Within PBEsol, an indium dopant on a germanium site in rhombohedral ordered Ge1.5Si1.5N4 in R3 (1 of 6 replaced) is found to have a net μ_spin per cell of 0.999 μ_B and a maximum local spin moment of 0.123 μ_B.
the (001) monoclinic Pt4Fe3Ti2 surface in C2/m (thickness t = 7.7 Å) was studied in PBEsol, where its D(E) averaged from about 0.2 eV below to about 0.2 eV above E_F equals 0.927 states/eV per atom, its spin polarization ratio near the Fermi energy equals -34.20 % and its maximum local spin moment equals 3.003 μ_B.
A neutral Sr interstitial in Sr4YSe5 in I4/m (30-atom cell, from the pure elements) was studied in mBEEF (remark: doubtful: it includes the strain energy of another functional's geometry), where its defect formation energy equals 5.36 eV.
Within r2SCAN, neutral tellurium on the lead site in trigonal CdPb2Se2Te in P-3m1 (24-atom supercell) is found to have a mean outward relaxation of the nearest neighbours around the defect of -0.040 Å and a greatest distance moved by any host atom of 0.406 Å.
the (100) tetragonal NiCs2Br5 surface in I4mm (thickness t = 18.8 Å) was studied in vdW-DF-C09, where its ionization potential (IP) equals 5.61 eV.
Within r2SCAN, a neutral Pt vacancy (site 1 of 4) in Ca2HfPt7P3 in I-4m2 (26-atom cell) is found to have a mean outward relaxation of the nearest neighbours around the defect of -0.009 Å and a greatest distance moved by any host atom of 0.100 Å.
Neutral gold on the sodium site in cubic In2AuNa3 in Fd-3m (24-site supercell, all Δμ = 0 relative to the elemental phases) was studied in PET-OMAD-S (machine-learned potential), where its defect formation energy equals 0.34 eV.
An antimony dopant on a tantalum site in monoclinic WTaS3Se in Cm (25% Sb doping) was studied in vdW-DF3-opt1, where its D(E) averaged from about 0.4 eV below to about 0.4 eV above E_F equals 0.305 states/eV per atom.